DFT results

AlB2-type magnesium diboride (P6/mmm) | HSE06 with spin–orbit coupling | Seebeck coefficient S of the undoped material at 300 K 3 uV/K | Seebeck coefficient S of the undoped material at 600 K 5 uV/K | Seebeck coefficient S of the undoped material at 900 K 8 uV/K